Within r²SCAN+rVV10, Ti4GaO2S [P-6m2, #187] is found to have a formation enthalpy of -1.8 eV per atom.

CsLi2F3 [I4/mmm, #139] was studied in GW (G₀W₀@HSE06), where its calculated band gap Eg equals 11.6 eV.

Within MACE-MPA-0 (machine-learned potential), RbNbO3 [R3m] is found to have a formation enthalpy of -2.5 eV per atom.

Within r2SCAN meta-GGA, ScRuCoIn [F-43m] is found to have a wavenumber of the lowest-lying optical phonon at the Brillouin zone centre (negative if imaginary) of 158.4 cm-1.